CuNi4La2Si3 (space group P-4m2) / MS1 / average volume per atom 16 Å3/atom
sulfur dioxide (space group Aea2), +2% uniaxial strain along [010] / HSE06+D3 / calculated VBM–CBM gap 4.6 eV
AuCoTi2 (space group P4/mmm) / r²SCAN / lattice parameter a 2.970 Å / lattice constant c 6.868 Å / ρ 9.634 g/cc / mean nearest-neighbor separation 2.651 Å
Sc2PBi (space group P6_3/mmc) / HISS+SOC / density of states N(E) averaged over approximately E_F ± 0.2 eV 0.229 states/eV per atom
strontium metatantalate (space group P4/mmm), +2% biaxial strain in the (001) plane / r²SCAN (remark: doubtful) / direction-averaged hole mass m_h (harmonic mean) 1.515 m_0
SnTiMoS6 (space group P3m1) / LDA (remark: doubtful: it includes the strain energy of another functional's geometry) / formation energy -0.9 eV atom⁻¹
PdMoTe4 (space group Cm) / rev-vdW-DF2 / density of states N(E) averaged over approximately E_F ± 0.2 eV 0.527 states/eV per atom
Ti2SiGeO8 (space group Pmma), on the lattice of Sn2SiGeO8 / r²SCAN / direction-averaged hole mass m_h (harmonic mean) 1.736 m_0
FeCs2BrF6 (space group I4/mmm), +1.2% uniaxial strain along [110] / HSE / maximum spin magnetic moment on a single atom 4.322 μ_B / strain energy per atom 0.159 meV/atom / uniaxial stress (+ tensile, − compressive) 0.417 GPa
Pb2Al3MnY3 (space group P-62m) / MACE-MPA-0 (machine-learned potential) / wavenumber of the lowest-lying optical phonon at the Brillouin zone centre (negative if imaginary) 76.31 cm⁻¹
C6H14Cl4CoSb2 (space group P2_1/c) / r2SCAN+rVV10 / average volume per atom 13 Å3/atom
germanium diselenide (space group I-42d), +0.8% biaxial strain in the (001) plane / HSE / out-of-plane strain normal to (001) -0.809 %
GaIn2Zn2Ge (space group P1), +1.6% biaxial strain in the (001) plane, other dimensions held / HSE (remark: doubtful: this method may have relaxed the cell to another structure than the given one) / density of states N(E) averaged over approximately E_F ± 0.2 eV 0.319 states/eV per atom / strain energy per atom 3.778 meV/atom / mean biaxial stress (tension positive) 1.715 GPa
AuAgEu2As2 (space group P-6m2), +1% uniaxial strain along [1-100] / GGA-PBEsol / average volume per atom 22 Å3/atom
CaPb2B6O12 (space group R-3), -0.75% biaxial strain in the (0001) plane / MS-PBEl / calculated direct gap E_g,dir 4.676 eV
Mo6W (space group C2/m), +1.6% biaxial strain in the (001) plane, other dimensions held / SG4 / calculated VBM–CBM gap 0.0 eV